Simulation summary

CuIr2La4 (C2/m, monoclinic)
functional: r²SCAN
hyperbolic bandwidth: 0.00 eV
average interband ε₂ between 800 and 2500 nm: 36

ZnMg4Ba (Pmma, orthorhombic)
functional: r²SCAN
hyperbolic bandwidth: 0.00 eV
average interband ε₂ between 800 and 2500 nm: 37

Ga4CuMn2 (I4/mmm, tetragonal)
functional: r²SCAN
hyperbolic bandwidth: 0.00 eV
average interband ε₂ between 800 and 2500 nm: 29

BaAg2Au (R3m)
functional: r²SCAN
hyperbolic bandwidth: 0.00 eV
average interband ε₂ between 800 and 2500 nm: 30

SnIn3Rh2Ca2 (Cm, monoclinic)
functional: r²SCAN
hyperbolic bandwidth: 0.00 eV
average interband ε₂ between 800 and 2500 nm: 27

In3Cu3Mg2 (P63/mcm, hexagonal)
functional: r²SCAN
hyperbolic bandwidth: 0.00 eV
average interband ε₂ between 800 and 2500 nm: 50

LaYCu2GeSi (P3m1)
functional: r²SCAN
hyperbolic bandwidth: 0.00 eV
average interband ε₂ between 800 and 2500 nm: 26

NaTl (Cmcm)
functional: r²SCAN
hyperbolic bandwidth: 0.00 eV
average interband ε₂ between 800 and 2500 nm: 35